Ag2Nb in I4/mmm, #139, at 9 GPa / optB88-vdW / volume 16.6 Å³ per atom
MgTi in P-6m2, #187 / DFT (LDA) / energy of formation 0.22 eV per atom
CrNiCl3Br3 in R3 / rev-vdW-DF2 / density 4.080 g/cm³ / mean distance to the nearest neighbour 2.369 Å / lattice constant a 6.079 Å / lattice constant c 17.43 Å / mean distance from the Ni site to its 6 nearest neighbours 2.385 Å
Au2Cu3PdSn2 in Pm, #6 / revTPSS / density of states within about 0.2 eV of the Fermi level 0.289 states/eV per atom
IIn2P in P-6m2, #187, at 1 GPa / rev-vdW-DF2 / volume 35.4 Å³ per atom
ordered Ta0.5Nb0.5C in P-6m2, #187 / PET-MAD-S 1.6 (machine-learned potential) / shear modulus (Hill average) 109.5 GPa / Young's modulus (Hill average) 286.1 GPa / Poisson's ratio (Hill average) 0.306 / longitudinal speed of sound in a polycrystal 6.437 km/s / transverse speed of sound in a polycrystal 3.405 km/s / elastic Debye temperature 480.8 K
O8TiV3 in P2/m, #10 / rVV10 / volume 10.2 Å³ per atom
FLaMg2Te3 in P-6m2, #187, +0.8% biaxial strain in the (0001) plane / DFT-PBEsol (remark: without LO-TO splitting) / top optical phonon 279 cm⁻¹
ordered Hf0.25Zr0.25Ti0.5Si in Pm, #6, +1% biaxial strain in the (001) plane, other dimensions held / DFT-PBE / mean distance to the nearest neighbour 2.565 Å / shortest distance from Hf to its first shell of neighbours 2.693 Å / longest distance from Hf to its first shell of neighbours 2.854 Å
YAu2Tl in Fm-3m / DFT-PBEsol / lowest optical phonon at the zone centre (negative if imaginary) 70.00 cm⁻¹
ordered Zr0.5Ti0.5S2 in R-3m, #166 / DFT-r2SCAN / volume 18.1 Å³ per atom
MnTe in P63/mmc, #194, at 2 GPa / DFT-PBEsol / change in volume -4.837 %
GaS2Tl in P3m1, #156 / r²SCAN+D3(BJ) / density 5.832 g/cm³ / mean distance to the nearest neighbour 2.465 Å / lattice constant a 3.747 Å / mean distance from the Tl site to its 4 nearest neighbours 2.575 Å [observed: GaS2Tl (C2/c): density 5.72 g/cm³ (single crystal, 293 K)]
TiSi in Cmmm, started as Amm2 / SCAN / density of states within about 0.2 eV of the Fermi level 0.495 states/eV per atom
AlMg in R-3m, #166, -2% uniaxial strain along [1-100] / PET-OMat-S (machine-learned potential) / volume 19.2 Å³ per atom
BaBiMnSb in I4/mmm, #139 / DFT (LDA) (remark: doubtful: it includes the strain energy of another functional's geometry) / energy of formation -0.40 eV per atom
ordered Ta0.6Nb0.4N in Amm2, #38, +1% biaxial strain in the (001) plane / optB88-vdW / density of states within about 0.2 eV of the Fermi level 0.055 states/eV per atom
Al6N5P in P3m1 / LAK / density of states within about 0.4 eV of the Fermi level 0.048 states/eV per atom
BrPRu in P-6m2, #187, at 1 GPa / HSE03 / largest spin moment on one atom 3.027 μB
Co2Fe2Ni in I4mm, #107 / DFT (LDA) (remark: doubtful: it includes the strain energy of another functional's geometry) / energy of formation 0.10 eV per atom
Pb3Ge2Te5 in R-3m / DFT (LDA) / energy of formation -0.23 eV per atom
KNO3 in R3m, #160, +1% uniaxial strain along [1-100] / DFT-PBE / energy relative to the unstrained cell 0.056 meV/atom / uniaxial stress, positive in tension 0.248 GPa
rock-salt BrK / DFT-PBE / static permittivity 5.7 [observed: static permittivity 4.78 (298 K, at 2 MHz)]
Ba3O9Sn2Zr in Cmmm, #65 / DFT-PBE / mean electron mass 0.29 electron masses